{"compound": "Zr2PdAl", "space_group": "P4/mmm", "method": "hybrid DFT (HSE06)", "density of states within about 0.4 eV of the Fermi level [states/eV per atom]": 0.601}
{"compound": "cubic intermetallic NbMo15", "space_group": "Pm-3m", "method": "WC", "density of states within about 0.4 eV of the Fermi level [states/eV per atom]": 0.621}
{"compound": "orthorhombic TaFeSi (tantalum iron silicide)", "space_group": "Pnma", "method": "DFT (LDA)", "density of states within about 0.4 eV of the Fermi level [states/eV per atom]": 0.734}
{"compound": "orthorhombic GdPd2Si2 (gadolinium palladium silicide)", "space_group": "Fmmm", "method": "DFT (PBEsol)", "density of states within about 0.4 eV of the Fermi level [states/eV per atom]": 0.581, "spin polarisation near the Fermi level [%]": -14.83, "shear modulus (Hill average) [GPa]": 58.75, "Young's modulus (Hill average) [GPa]": 154.8, "largest spin moment on one atom [μB]": 7.004, "Poisson's ratio (Hill average)": 0.317}
{"compound": "tetragonal intermetallic La2Cu3Ga4Al", "space_group": "P-4m2", "system": "neutral point defect La_Ga (site 1 of 3), supercell of 30 atoms", "method": "r2SCAN+SOC", "density of states within about 0.4 eV of the Fermi level [states/eV per atom]": 0.422}
{"compound": "hexagonal Mn3Ge", "experiment": "ordered moment = 2.4 μB (D0_19, for Mn, 77 K, composition Mn3.4Ge)", "method": "TPSS", "density of states within about 0.4 eV of the Fermi level [states/eV per atom]": 0.925, "spin polarisation near the Fermi level [%]": -19.89, "largest spin moment on one atom [μB]": 3.071}
{"compound": "monoclinic Hf5Te8 (hafnium telluride)", "space_group": "C2/m", "system": "neutral point defect B_i, supercell of 26 atoms", "method": "r2SCAN+D3(BJ)-ATM+SOC", "density of states within about 0.4 eV of the Fermi level [states/eV per atom]": 0.436}
{"compound": "tetragonal intermetallic MnFePt2Ni12", "space_group": "P4/mmm", "system": "point defect Al_Ni (next to 2 Mn, 8 Ni and 2 Pt), on 1 of 24 sublattice sites", "method": "DFT (r2SCAN)", "density of states within about 0.4 eV of the Fermi level [states/eV per atom]": 0.890, "spin polarisation near the Fermi level [%]": -62.89, "net spin moment of the cell [μB]": 31.54, "largest spin moment on one atom [μB]": 3.669}
{"compound": "Mn2CoPtNi2Al2", "space_group": "P-4m2", "system": "neutral Co vacancy, 32-atom cell", "method": "DFT (PBEsol)", "density of states within about 0.4 eV of the Fermi level [states/eV per atom]": 0.512, "spin polarisation near the Fermi level [%]": 8.77, "net spin moment of the cell [μB]": 32.19, "largest spin moment on one atom [μB]": 3.302}
{"compound": "hexagonal Y2Cu2Te (yttrium copper telluride)", "space_group": "P-6m2", "method": "DFT (LDA)", "density of states within about 0.4 eV of the Fermi level [states/eV per atom]": 0.647}
{"compound": "orthorhombic NbV4B6 (niobium vanadium boride)", "space_group": "Cmmm", "system": "point defect Ta_V (site 2 of 2), on 1 of 16 sublattice sites", "method": "DFT (PBEsol)", "density of states within about 0.4 eV of the Fermi level [states/eV per atom]": 0.356}
{"compound": "Ta2Mo2Si2BC5", "space_group": "P3m1", "system": "far pair", "method": "hybrid DFT (HSE06)", "density of states within about 0.4 eV of the Fermi level [states/eV per atom]": 0.340}